DFT results

formula  functional  remark  result
*SiH₂OH → *SiHOH + *H over Ru(101̄1)  harmonic transition-state theory on rev-vdW-DF2  this method missed its lab check on barriers; the barrier may be far too high, as the path may not begin at the reactant's lowest pose  log10(k_1/s⁻¹), forward step, T = 200 °C 7.4; log10(k_1/s⁻¹), forward step, T = 300 °C 8.3; log10(k_1/s⁻¹), forward step, T = 400 °C 8.9; log₁₀(k_−1/s⁻¹), reverse step, per site with θ = 1 for each reacting adsorbate, T = 300 °C 5.4
gas-phase dissociative electron attachment e⁻ + SiMe2(SiMe3) → SiMe(SiMe3)⁻ + CH3  ωB97M-V//ωB97X-D3(BJ)  not checked against measurements  0 K thermochemical threshold energy 1.80 eV